Computed values

Within r2SCAN, wurtzite SiGe (P63mc) (remark: doubtful: it includes the strain energy of another functional's geometry) is found to have a ΔE relative to Cm of 23.36 meV per atom.
Within GFN1-xTB (tight binding), 2H-SiC (P63mc) is found to have a ΔE relative to Cm of -188.3 meV per atom.